Simulation summary

According to r2SCAN+rVV10, an isolated Al adatom at an Ta-alloyed A-type step edge on Al(111) (Ta in alternate edge sites) (remark: a lower site may have been missed; the adatom is metastable, as it's lower once it enters or rearranges the surface; the added element's arrangement is assumed) has a distance to the nearest Al atom (at the step's foot) of 2.66 Å and a magnitude of its Hirshfeld spin moment (at the step's foot) of 0.00 μB.
According to DFT (PBEsol), Pca21-phase Hf0.5Zr0.5O2 with calcium on 3.12% of its cation sites, 1.56% of its O sites vacant to compensate and a further 1.56% vacant without compensation (fully relaxed, single Zr16Hf15CaO62 SQS) (remark: not checked against measurements) has a mean static permittivity (at fixed strain) of 25.1, a mean optical permittivity of 5.48, a static permittivity along the long axis a (at fixed strain) of 22.2, a static permittivity along b (at fixed strain) of 27.0 and a static permittivity along the polar axis c (at fixed strain) of 26.0.
According to DD-PBE0 on HSE06 geometries, the complex formed by hafnium replacing aluminum and interstitial nitrogen in 2H-aluminum nitride (charge +1, spin 1/2, about C1 symmetry, nucleus: Al with 4 N at 1.86 to 1.89 Å, 5.21 Å from the atom with the most spin) (remark: the isotropic part lacks core polarization) has an isotropic ²⁷Al hyperfine coupling a of 6.02 MHz and an axial ²⁷Al hyperfine coupling b (A∥ = a + 2b) of 0.85 MHz.
At the LAK on r2SCAN geometries level, F-43m ZnSe containing 6.9×10²⁰ cm⁻³ of N_Se defects (3.12% of Se sites) (periodic charge-neutral doping, pristine r2SCAN lattice constants, SOC not included) (remark: the same calculation in HSE06 missed its lab check) shows a calculated change in the band gap on doping (between the host-like band edges) of -0.173 eV.
According to DFT (r2SCAN), interstitial antimony diffusion in cubic indium phosphide (F-43m) (path: the lowest for long-range travel, charge +1) (remark: a rival form or path lies close; this method missed its lab check) has a migration volume (positive if pressure raises the barrier) of -2.8 Å³, a slope of the migration barrier with tensile biaxial strain in the (001) plane (minimum over orientations) of -6 meV/%, a slope of the migration barrier with tensile biaxial strain in the (001) plane (maximum over orientations) of 20 meV/%, a slope of the migration barrier with tensile strain under uniaxial stress along [110] (minimum over orientations) of -65 meV/% and a slope of the migration barrier with tensile strain under uniaxial stress along [110] (maximum over orientations) of 59 meV/%.
According to B2GP-PLYP-D3(BJ)//ωB97X-D3(BJ), the gas-phase dissociative ionization e⁻ + Fe(dmbd)(CO)3 → Fe(CO)3 + dmbd⁺ + 2 e⁻ (dmbd: 2,3-dimethylbutadiene) (remark: not checked against measurements; the double hybrid and the other functionals disagree; spin-contaminated) has a thermochemical threshold energy at 0 K of 12.24 eV.
According to RPBE, ZrO2 (P21/c) (baddeleyite structure, axes a < b < c, β = 99°, in tension along [010], other stresses relaxed) has a true tensile stress (at 6.9% tensile strain) of 13.5 GPa.
At the hybrid DFT (HSE06) level, ruthenium replacing zinc in ordered Mg0.125Zn0.875Se (F-43m) (chemically ordered alloy, 4b site, 4 Se neighbors, mean bond length 2.47 Å) shows a highest stable charge of 2 e and a lowest stable charge of -1 e.
At the DFT (r2SCAN) level, a Ga atom (bonded to 4 O; 2.60 Å from the defect) at interstitial H (charge -1; as a hydroxyl; nearest metals In at 2.5 Å, Ga at 2.6 Å, In at 2.6 Å, In at 2.7 Å and In at 3.3 Å) in amorphous ternary oxide containing indium and gallium in a mole ratio of 2 to 1 (remark: such values missed their lab check; a learned potential made the glass; metals trap two of the electrons, and in HSE06 such forms are almost never as stable as charge +1) shows a quadrupole coupling C_Q of ⁷¹Ga of 15.3 MHz and a field-gradient asymmetry η of 0.29.
At the rev-vdW-DF2 level, a stack of α-In2Se3 (fourfold side down), α-In2Se3 (fourfold side down) and α-In2Se3 (fourfold side up) (bottom to top) in AbBcA CaAbC BaCcB stacking (sites lettered from the bottom, anions in capitals) (remark: not checked against measurements; rough, as the gap is nearly or fully closed; sensitive to the choice of valence shells) shows an interlayer binding energy (per interface) of 16.94 meV/Å².
According to RPBE//rev-vdW-DF2, SiCl3F* on Si-terminated ZrSi2(021) (c < a < b) (remark: the same calculation in rev-vdW-DF2 missed its lab check) has an adsorption energy (negative if bound) of 0.21 eV and a formation energy (against HF(g), SiH4(g), HCl(g) and H2(g)) of -3.01 eV.
According to DFT (PBEsol), the band of the antisymmetric Mo-Cl stretch of Cl bonded to Mo (the lower in wavenumber of 2 such; one mode per cell) at the reacting site before the step O-MoCl4* + AlEt3 → O-MoEtCl3* + AlEt2Cl (earlier: MoCl5 binds at O-H and loses Cl as HCl) on α-cristobalite SiO2(101) surface with 4.9 single silanol groups per nm² (simulation cell of 1.6 nm²) has a mean length of the stretching bonds of 2.277 Å.
At the DFT (PBEsol) level, the band of the rock of CH3 bonded to C (mixed with the rock of CH3 bonded to N; the highest in wavenumber of 3 such; 2 modes per cell) at the reacting site after the step O-H* + Hf(NEtMe)4 → O-Hf(NEtMe)3* + HNEtMe on (2×1)-reconstructed Si(100) surface with each dimer capped by one OH and one H and all OH on the same side of the row (simulation cell of 1.2 nm²) (remark: the product may have lower forms) shows a harmonic wavenumber (intensity-weighted mean) of 1059 cm-1.
According to harmonic transition-state theory on rev-vdW-DF2, the CCCHC(CF)O* → CCCHC(C)O* + F* step on a θ-CuAl2(101) slab with mixed Al/Cu termination (remark: this method missed its lab check on barriers; the surface itself rearranges) has a log10 of the forward rate constant in s⁻¹ (200 °C) of 5.5, a log10 of the forward rate constant in s⁻¹ (300 °C) of 6.7, a log10 of the forward rate constant in s⁻¹ (400 °C) of 7.6 and a log10 of the backward rate constant in s⁻¹ (300 °C, per site at unit coverages) of -11.4.
At the HISS + one-dimensional multiphonon theory with HSE06 coupling level, P on C's site next to interstitial H in 4H-SiC (P63mc) (on the quasi-cubic site of C, net spin 1 μB at charge +1 and 0 μB at charge 0, in a metastable form at charge +1) (remark: one charge is never the lowest (negative U); other routes probably dominate; such values missed their lab check badly, and real capture can be far faster) shows a direct multiphonon capture cross-section at 300 K (electron capture at charge +1) of 2.8e-22 cm².
According to ωB97M-V//r2SCAN+rVV10, N2 adsorbed on fluorinated bixbyite Y2O3(111) with 3.1 bridging F per nm² (intact molecule, surface coverage 0.52 nm^-2) (remark: not checked against measurements) has an adsorption energy (negative if bound) of -0.29 eV.